First-principles data

crystal  symmetry  theory  computed direct QP gap (G₀W₀+SOC) [eV]  computed G0W0+SOC direct–fundamental gap difference [eV]
Li2SiF6  P312, No. 149  G0W0@r²SCAN (without spin-orbit coupling, for such light atoms)  14.29  0.14
ZnTaO3F  Pc, No. 7  G0W0@r²SCAN (with r²SCAN's spin-orbit coupling added)  5.79  0.06
NaAgF4 (sodium silver fluoride)  I4/mcm, No. 140  G0W0@r²SCAN (with r²SCAN's spin-orbit coupling added)  5.25  0.07